| crystal | symmetry | case | method | remark | result |
|---|---|---|---|---|---|
| germanium (100)-(2×1) surface passivated with one OH and one H per dimer, OH groups in a line on one side of the dimer row | - | reaction O-H* + Zr(NMe2)4 → O-Zr(NMe2)3* + HNMe2 (first ligand exchange), surface cell area 1.28 nm² | rev-vdW-DF2//r2SCAN+rVV10 | not checked against measurements | precursor-state adsorption energy before reaction (negative = bound) -1.16 eV; E(separated products) − E(separated reactants) -1.22 eV; E(separated products, best site found) − E(separated reactants) -1.40 eV; energy of the adsorbed products relative to the separated reactants, before desorption -2.05 eV; desorption energy of the gaseous product 0.84 eV |
| thermal ALD of NiAl on Al-terminated NiAl(100) from Ni(tmeda)Cl2, then Al(CH3)2Cl, then H2 | - | doses: 10 Pa for 2 s then 100 Pa for 10 s then 100 Pa for 10 s, with 5 s purges, tmeda: tetramethylethylenediamine | a mean-field microkinetic model on rev-vdW-DF2 (worse than guessing on published processes) | this model missed its lab check; growth from the precursor alone may be false; the precursor already loosens a ligand as it lands; the model has no sink for the precursor's carbon, so any that stays limits growth; saturation is unsure, as dense layers rebuild the surface; self-limited growth, off the film's composition, with solid C favoured | net Al gain per ALD cycle at a substrate temperature of 400 °C 3.2 atoms/nm²; net Ni gain per ALD cycle at a substrate temperature of 400 °C 1.9 atoms/nm² |
| a 4-atom Nb cluster on Al(111) | - | - | r2SCAN+rVV10 | this method missed its lab check; reactions weren't searched for, so a lower one may exist | ΔE (surface-bond-breaking vs lowest-energy intact configuration) -2.35 eV |
| TiRu | Pm-3m, no. 221 | vacancy-mediated yttrium diffusion, substitutional on the Ti site, paired with V_Ti | r2SCAN | - | Bader charge on Y in the most stable configuration 1.45 e; μ(Y) in the lowest-energy state 0 Bohr magnetons; ΔV_rel (ground state) 3.8 Å^3; closest Y-Ru contact in the lowest-energy structure 2.70 Å; closest Y-Ti contact in the lowest-energy structure 3.12 Å |
| (010)-oriented β-Ga2O3 with a hydroxylated surface (terminal OH: 5.8 × 10¹⁴ cm⁻², bridging OH: 5.8 × 10¹⁴ cm⁻²) | - | surface Ga atom (bonded to 5 O, and to O of the adsorbate; 1.8 Å below the adsorbate-free surface's top heavy atom) beside intact adsorbed HCOOH, θ = 0.73 nm⁻² | PBEsol ΔSCF on r2SCAN+rVV10 geometries | its lab check passed, but had no case like this; partly dissociated, with a bond stretched by over 18%; its calibration, in a metal, may not carry over; at best metastable, as a reacted form is lower | Ga 2p3/2 BE (vs. E_vac of the adsorbate-free surface, one-point calibration to experiment) 1122.43 eV |
| wurtzite gallium nitride | - | Fe_Ga–Al_Ga, charge 0, spin 5/2, about C1 symmetry, nucleus: Fe with 4 N at 1.96 to 1.97 Å, part of the defect and with the most spin | r2SCAN on HSE06 geometries | transition-metal guests' couplings missed their lab check; the orbital term is left out, and may be large | A_iso(⁵⁷Fe) -10.9 MHz; anisotropic ⁵⁷Fe hyperfine coupling constant b (A∥ = a + 2b) 0.05 MHz |
| gaseous BMe3(AsH3) | - | name: (arsine)trimethylboron | G0W0@ωB97X-D3(BJ)//ωB97X-D3(BJ) | - | binding energy of occupied level 7 counted down from the HOMO, degenerate levels counted once 15.2 eV |
| hydroxylated α-Al2O3(0001) with a bridging OH density of 15.3 nm⁻² | - | band of the bend of OH bonded to two Al and Mo (2 modes per cell) at the reacting site after the step O-H* + O-MoF5* → (O)2MoF4* + HF (earlier: MoF6 binds at O-H and loses F as HF), 1.4 nm² supercell | r2SCAN+rVV10 | the product may have lower forms; less sure, as it couples to atoms that were held | contribution of the assigned motion to the band 33 % |
| Cl-covered Pd(100) at a coverage of 19.8 Cl atoms/nm², starting from the clean surface | - | reaction Cl(g) → Cl(surface), surface unit cell of 1.21 nm² | RPBE//r2SCAN+rVV10 | r2SCAN+rVV10 missed its lab check; a rebuilt layer, which a real surface needn't reach; its electronic state is in doubt; r2SCAN+rVV10's magnetism here may be an artefact | coverage-averaged reaction energy, 0 → this coverage -2.01 eV |
| adsorbate-free Mo(110) surface | - | ordered monolayer of the carboxylic acid C12H22O2 (R-COOH → RCOO* + ½ H2, R = undec-10-enyl), packing density 4.09 molecules/nm², 2 per supercell | rev-vdW-DF2 | not checked against measurements; a carboxylate has bent over, and binds through its carbon too | monolayer formation energy per molecule from the uncoated substrate and the vapor (negative values favorable) -3.12 eV; ΔE_rxn per unit area (vs uncoated surface + gas, negative if exothermic) -12.8 eV/nm² |
| clean (110) surface of In0.5Ga0.5As | - | I atom (in H2ISi; bonded to Si) of reacted SiH2I2 (split into H2ISi (on As) and I (on In)), θ = 0.69 nm⁻² | r2SCAN ΔSCF on r2SCAN+rVV10 geometries | not checked against measurements; the alloy is an ordered stand-in; other products may be lower | I 3d5/2 BE shift (reference: I attached to Si in SiH2I2 vapor) -1.33 eV; initial-state component of the I 3d5/2 binding energy shift with respect to I bound to Si in gaseous SiH2I2 0.61 eV; screening contribution to the I 3d5/2 binding energy shift with respect to I bound to Si in gaseous SiH2I2 -1.94 eV |
| an O vacancy with added H near the interface of amorphous La2O3 on amorphous SiO2 | - | 1.8 Å into the amorphous La2O3 from interface 1 | HISS | one site in one model; the defect moves or rebonds away from this site; a lower structure may be missing; the passivant doesn't stay bonded at the defect; a nearby site is lower; a lower state of another sort isn't counted; includes a wider rearrangement of the stack; an unsure charge correction; not checked against measurements | binding energy Eb referenced to an isolated H atom, positive for a bound state, with the defect charge unchanged at +2 0.96 eV |
| 3C-SiC | F-43m | Zn on Si's site, net spin 2 μB at charge 0 and 1 μB at charge -1 | HSE06 | such values missed their lab check | relaxation energy in charge state 0, from the equilibrium geometry of charge state -1 0.30 eV; Huang-Rhys parameter for charge state 0, from the relaxed geometry of charge state -1 5.6; effective harmonic phonon energy of the q = 0 potential energy curve in the 0/-1 configuration coordinate diagram 45 meV; relaxation energy in charge state -1, from the equilibrium geometry of charge state 0 0.31 eV; Huang-Rhys parameter for charge state -1, from the relaxed geometry of charge state 0 5.2; effective harmonic phonon energy of the q = -1 potential energy curve in the 0/-1 configuration coordinate diagram 51 meV |
| reaction MoO2Cl2* + Si* → MoO2Cl* + SiCl* on Si-terminated Mo3Si(110) precovered with 11.8 O per nm² | - | 1.35 nm² surface supercell | optB88-vdW//rev-vdW-DF2 | the same calculation in rev-vdW-DF2 missed its lab check on clean surfaces' barriers; the surface itself rearranges; the layer rearranges into a higher form than its reference, and a lower one may exist; it may split as it lands; the layer has a lower arrangement that the search missed; the barrier may be too high, as the path starts above the reactants' lowest state | energy barrier measured from the isolated adsorbed reactants 3.69 eV |
| wurtzite Zn0.67Mg0.33O with silicon substituted on 4.17% of cation sites and a compensating cation-vacancy concentration of 4.17% of cation sites | - | zero stress, one Zn28Mg16Si2O48 special quasirandom structure (SQS) | r2SCAN | not checked against measurements | unit-cell edge length a 3.242 Å; lattice parameter c 5.144 Å |
| the reaction Al(CH3)3* → Al(CH3)2* + CH3* on Al/Sc-terminated Al3Sc(111) precovered with 8.6 Cl per nm² | - | 1.16 nm² cell | RPBE//rev-vdW-DF2 | the layer rearranges into a higher form than its reference, and a lower one may exist | reverse barrier height, Eb,rev, from products at infinite separation on the surface 1.96 eV |
| amorphous indium gallium zinc oxide with an atomic ratio of In:Ga:Zn = 5:1:6 | - | Zn atom (neighbours O at 1.94, 1.99 and 2.14 Å; H at 1.58 Å; nearest metal Zn at 2.77 Å; 1.58 Å from the defect) at an O vacancy with one H 3.7 Å away (charge -1; as H on metal; the missing O was bonded to 2 In and 2 Zn; the metals nearest to the vacant site are Zn at 1.8 Å, In at 2.0 Å, Zn at 2.3 Å, In at 2.7 Å and In at 3.4 Å) | HSE06 on r2SCAN geometries | such values missed their lab check; a learned potential made the glass; it may ionize in a larger cell; metals trap two of the electrons, and in HSE06 such forms are almost never as stable as charge +1 | ⁶⁷Zn quadrupolar coupling constant C_Q 24.9 MHz; quadrupolar asymmetry 0.67 |
| O interstitial close to the Si(111)/SiO2 interface | - | 0.5 Å deep on the Si side of interface 2, 2 Si bonds for q = 0, 2 Si bonds for q = -2, EF = E_VBM(Si), μ from O2 molecules | r2SCAN | one site in one model; not checked against measurements | formation energy (q = 0) -3.35 eV |
| ZB indium phosphide | - | V_P–Si_In, charge +1, spin 1/2, about Cs symmetry, nucleus: P with 4 In at 2.55 to 2.57 Å, 6.28 Å from the atom with the most spin, mean of 2 alike | DD-PBE0 on HSE06 geometries | the isotropic part lacks core polarization | ³¹P isotropic hyperfine interaction a_iso 33.9 MHz; dipolar ³¹P hyperfine coupling T (A∥ = A_iso + 2T) 6.30 MHz |
| bare hexagonal La2O3(0001) | - | ordered monolayer of the phosphonic acid C6H7O3P (R-PO(OH)2 → RPO3H* + H*, R = phenyl, H* on a surface anion), packing density 3.74 molecules/nm², 2 per supercell | r2SCAN+rVV10 on rev-vdW-DF2 geometries | this kind of calculation missed its lab check; such changes were mostly too negative; protons moved, so the layer isn't quite the equation's product; includes a rearrangement of the surface | change in work function after coating, taken as the vacuum-level step with band bending neglected -0.14 eV |
| amorphous In-Ga-O with In:Ga = 1:1 | - | O atom (bonded to 1 In and 2 Ga; 3.09 Å from the defect) at interstitial H (charge +1; as a hydroxyl; nearest metals Ga at 2.5 Å, In at 2.7 Å, In at 2.7 Å, Ga at 2.8 Å and In at 3.1 Å) | LAK on r2SCAN geometries | such values missed their lab check; a learned potential made the glass | C_Q (e²qQ/h) of ¹⁷O 4.71 MHz |
| Re | P63/mmc | Au migration by the vacancy mechanism, on Re's site, paired with a vacancy of Re | r2SCAN | this method missed its lab check on differences between solutes | activation energy for diffusion including vacancy formation, thermal equilibrium vacancies 4.91 eV; Q at fixed vacancy concentration 1.65 eV |
| monoclinic hafnium oxide | P21/c, no. 14 | Cu_i–Zr_Hf, lowest formation energy configuration for each q | r2SCAN | the supercell may bias an open shell's anisotropy; not checked against measurements | P_min (q = +2, EF at VBM), lowest principal value of the elastic dipole tensor Pij (P > 0 for expansion) 3.2 eV; elastic dipole P_mid (intermediate eigenvalue, positive for outward expansion of the crystal), charge +2, EF = VBM 10.8 eV; highest principal component of the elastic dipole tensor, P_max (charge state +2, Fermi level at the valence band maximum, positive for expansion of the host) 14.2 eV |
| ZnF2(110) with one added ZnF2 unit | - | ligand transfer F* + Sn(acac)2 → acac* + SnF(acac), which hands acac to the added Zn atom (originally bonded to 5 F), 1.65 nm² cell | r2SCAN+rVV10 | - | r(O–Zn) for the newly formed bond, product 1.90 Å |